Simulation summary

bond scission in Al(CH3)2Cl* forming Al(CH3)2* + Cl* on Al-terminated θ-CuAl2(001) after preadsorption of 10.9 N atoms nm⁻², supercell area of 1.46 nm²
functional: harmonic transition-state theory on r²SCAN+rVV10//rev-vdW-DF2
remark: the same calculation in rev-vdW-DF2 missed its lab check on clean surfaces' barriers; the surface itself rearranges; may include a further rebuilding of the surface; any barrier to entering the layer is left out
log10 γ (reaction probability per gas-phase collision with the surface, no blocking by the layer, 300 °C): 0.0